Computed values

Sn-doped Σ19 (116)[1-10] symmetric tilt grain boundary in bcc Mo, one impurity atom per 0.61 nm²
functional: RPBE
remark: only its sign in r2SCAN was checked against measurements
change in Griffith work of interfacial separation per solute atom (Rice-Wang, negative if embrittling), solute kept at the site where cleavage finds it: -1.05 eV

interstitial O at the tetragonal WSi2(110)/Si-terminated 3C-SiC(111) coincidence interface, one impurity atom per 0.71 nm², near-coincidence match of 4:9 surface cells, in-plane rotation 0.2°, misfit accommodated by straining SiC -1.7% and -2.5%
functional: RPBE
remark: the same calculation in r2SCAN missed its lab check; an idealized interface, with no sites tried inside the SiC; includes a transfer of charge that parted faces wouldn't have
ΔW_sep per solute atom (Rice-Wang), solute on the SiC fracture surface, negative for embrittlement: -1.26 eV

Cl segregated at the Σ7 (321)[-111] symmetric tilt grain boundary in fcc Ir, one impurity atom per 0.83 nm²
functional: RPBE
remark: only its sign in r2SCAN was checked against measurements
Rice-Wang ΔW_sep per solute, most favorable free-surface site on either side of the fracture (< 0 embrittling): -4.60 eV

tantalum at the [1-10] tilt Σ11 (113) symmetric coincidence-site-lattice grain boundary in FCC Cu, one impurity atom per 0.85 nm²
functional: GGA-PBEsol
remark: only its sign in r2SCAN was checked against measurements
change in Griffith work of interfacial separation per solute atom (Rice-Wang, negative if embrittling), solute kept at the site where cleavage finds it: 1.27 eV

interfacial Th at coincident Ir(111)/w-AlN(000-1) (N-terminated), one impurity atom per 0.77 nm², near-coincidence match of 4:3 surface cells, in-plane rotation 30°, misfit accommodated by straining AlN 1% and 1%
functional: r²SCAN
remark: this method missed its lab check; an idealized interface, with no sites tried inside the AlN
free-surface minus interface segregation energy per solute atom (Rice-Wang, negative = embrittling), with the solute on the Ir fracture surface: -2.37 eV
change in work of separation per unit area (solute on the Ir fracture surface): -0.49 J m⁻²

C-doped (10-11)[1-210] symmetric tilt GB in hcp Ru, one impurity atom per 0.66 nm²
functional: RPBE
remark: only its sign in r2SCAN was checked against measurements
Rice-Wang ΔW_sep per solute, most favorable free-surface site on either side of the fracture (< 0 embrittling): -1.67 eV

S substituting for W at the (103)[010] symmetric tilt grain boundary in C11b WSi2, one solute atom per 1.00 nm²
functional: RPBE
remark: not checked against measurements
Rice-Wang ΔW_sep per solute, most favorable free-surface site on either side of the fracture (< 0 embrittling): -5.00 eV

interfacial Cr in the Cu(111)/Si3N4(0001) coincidence interface (beta polymorph of Si3N4), one impurity atom per 0.50 nm², near-coincidence match of 9:1 surface cells, in-plane rotation 0°, misfit accommodated by straining Si3N4 -0.3% and -0.3%
functional: RPBE
remark: the same calculation in r2SCAN missed its lab check; an idealized interface, with no sites tried inside the Si3N4; the conductor would break within itself first; the fracture surfaces are metastable; includes a transfer of charge that parted faces wouldn't have
ΔW_sep per solute atom (Rice-Wang), solute on the Si3N4 fracture surface, negative for embrittlement: 0.15 eV

phosphorus atom in place of scandium at the Σ5 [001](210) symmetric tilt grain boundary in L12 Al3Sc, one impurity atom per 1.12 nm²
functional: GGA-PBEsol
remark: not checked against measurements; a lower, rearranged form isn't counted
Rice-Wang ΔW_sep per solute, most favorable free-surface site on either side of the fracture (< 0 embrittling): -0.56 eV

θ-CuAl2 (112)[1-10] symmetric tilt grain boundary containing interstitial B, one impurity atom per 0.83 nm²
functional: RPBE
remark: not checked against measurements; the fracture surfaces are metastable
Rice-Wang ΔW_sep per solute, most favorable free-surface site on either side of the fracture (< 0 embrittling): -0.30 eV

titanium at the coincidence-lattice interface between the (110) face of Mo and the (001) face of TiN, one impurity atom per 0.84 nm², near-coincidence match of 12:10 surface cells, in-plane rotation 26.2°, misfit accommodated by straining TiN -1.9% and -4.1%
functional: RPBE
remark: the same calculation in r2SCAN missed its lab check; an idealized interface, with no sites tried inside the TiN; the fracture surfaces are metastable
free-surface minus interface segregation energy per solute atom (Rice-Wang, negative = embrittling), with the solute on the Mo fracture surface: -0.06 eV

Hf at the Cu(111)/Ru(0001) coincidence interface, A = 0.72 nm² per solute, coincidence lattice of 13:12 surface meshes, azimuthal rotation 16.1°, Ru strained by -2.7% and -2.7%
functional: r²SCAN
remark: this method missed its lab check; an idealized interface, with no sites tried inside the Ru; the conductor would break within itself first
free-surface minus interface segregation energy per solute atom (Rice-Wang, negative = embrittling), with the solute on the Ru fracture surface: 0.27 eV
change in work of separation per unit area (solute on the Ru fracture surface): 0.06 J m⁻²